Simulation summary

HSE06-D3(BJ)//r²SCAN+rVV10 run on Cl-terminated Si(001)-(2×1), reaction BH3(g) + Cl* → BH2* + HCl(g) (exchange with a surface group; the two bonds swap partners) at a surface Si atom, periodic cell with a 2.36 nm² cross section (remark: its k-points omit Γ, so the gap may be too wide) finished: E_LUMO of the reacted slab vs. vacuum (any gas-phase product removed) = -4.34 eV